Calculated properties

Calculations on Cu3Au5 (I4/mmm) with PBEsol yield a theoretical band gap Eg of 0.0 eV.
Calculations on CdGeI4 (Pm) (-2.25% uniaxial strain along [010]) with PBEsol+D3(BJ) yield a theoretical band gap Eg of 1.6 eV.
With LDA, we obtain for ZrPtNi2Si4 (Pm) (shear strain of +4.5% between the [010] and [001] directions) a theoretical band gap Eg of 0.0 eV.
Calculations on Y2Ru3Ni (R-3m) (under biaxial strain of +3% in the (11-20) plane) with PBEsol yield a theoretical band gap Eg of 0.0 eV.
Calculations on Al4SnSiO10 (Amm2) with LDA yield a theoretical band gap Eg of 3.9 eV.
With LDA, we obtain for GeSn2N4 (P21/m) (shear strain of +1.8% between the [100] and [010] directions) a theoretical band gap Eg of 0.6 eV.
Calculations on CSi9 (I-4) (+1.5% shear strain between [100] and [001]) with HSE03 yield a theoretical band gap Eg of 1.1 eV.
With HSE06@PBE, we obtain for Al4PAs3 (Cm) (ordered, space group Cm, 42% unlike pairs) a theoretical band gap Eg of 2.1 eV.
Calculations on K4NaCl5 (C2/m) (biaxially strained by +2% in the (001) plane, cell otherwise fixed) with PBE yield a theoretical band gap Eg of 4.9 eV.
With SCAN, we obtain for LiCuO2 (R-3m) (remark: not the ground state) a theoretical band gap Eg of 1.0 eV.
Calculations on InGa3Te4 (P3m1) with HSE06@PBE yield a theoretical band gap Eg of 0.7 eV.
Calculations on LiSbO2 (Pmma) (under biaxial strain of +2% in the (001) plane) with TPSS yield a theoretical band gap Eg of 1.6 eV.
With PBEsol+D3, we obtain for RbMg2AsSe (I-4m2) a theoretical band gap Eg of 0.6 eV.
Calculations on ZrO2 (P42/nmc) with HSE06 yield a theoretical band gap Eg of 5.7 eV. In experiments on ZrO2 (P42/nmc), the band gap is 5.8 eV (tetragonal).
With PBEsol, we obtain for ScIn3O6 (R3) (+1.5% biaxial strain in the (0001) plane) a theoretical band gap Eg of 2.0 eV.
With HSE06@PBE, we obtain for Li2AsPS6 (Cm) (under biaxial strain of +1% in the (100) plane) a theoretical band gap Eg of 2.5 eV.